Within r²SCAN+rVV10, Ba6IrN (C2/m) is found to have a states at the Fermi level per eV per atom of its element (Ba 5d) of 0.50, a states at the Fermi level per eV per atom of its element (Ir 5d) of 0.051 and a states at the Fermi level per eV per atom of its element (N 2p) of 0.23.
Within r2SCAN, Ca2IrGa12 (P4/mmm) is found to have a field gradient Vzz (Ir) of -2.73 ×10²¹ V/m² and a field gradient's asymmetry (Ir) of 0.00.
CuAu-I-type MnIr was studied in r2SCAN, where its quadrupole coupling size (Ir) equals 247 MHz and its highest NQR line (Ir) equals 123 MHz.
Within HSE06 with spin–orbit coupling, Ca3Al2Ge2 (Immm) is found to have a undoped Seebeck coefficient (b, 300 K) of 4 μV/K and a undoped Seebeck coefficient (b, 600 K) of 8 μV/K.
Within r²SCAN+rVV10, ordered In0.5Ga0.5As0.5P0.5 (R3m) is found to have a rms displacement at 298 K (P, c) of 0.095 Å and a rms displacement at 298 K (P, perpendicular to c) of 0.091 Å.
Within r2SCAN, the 197Au Mössbauer resonance in Y2Ni2Au (Cmmm) is found to have a quadrupole splitting (Au) of -3.26 mm/s, a field gradient Vzz (Au) of -30.6 ×10²¹ V/m² and a field gradient's asymmetry (Au) of 0.19.
MnNi12Ge3 (P4/mmm) was studied in r²SCAN with spin–orbit coupling, where its orbital moments (spins along c, Mn) equals 0.013 μB and its orbital moments (spins along a, Mn) equals 0.015 μB.
An antimony vacancy (V_Sb) in ordered In0.5Al0.5Sb (R3m) (Wyckoff site 3a, x = 0, y = 0, z = 0.62) was studied in DD-RSH-CAM (remark: further charges may be stable), where its transition level above valence band (-2/-3) equals 1.09 eV and its transition level below conduction band (-2/-3) equals 0.14 eV.
Within r2SCAN, CeAgCd2 (Fm-3m) is found to have an electrons per atom (filled shells, Cd 4d) of 9.9 and a band centre from the Fermi level (filled shells, Cd 4d) of -8.99 eV.
Within DD-RSH-CAM, interstitial hydrogen (H_i) in TiSnO4 (Cm) (remark: further charges may be stable) is found to have a transition level below conduction band (+1/0) of 1.22 eV.
Within r²SCAN with spin–orbit coupling, LaCo2BC (Cmcm) is found to have a magnetic anisotropy constant of 0.12 MJ/m³ and a magnetic anisotropy energy of 0.025 meV per magnetic atom.
CsAuCmTe3 (Cmcm) was studied in r²SCAN+rVV10, where its quadrupole coupling size (Au) equals 116 MHz and its highest NQR line (Au) equals 61.3 MHz.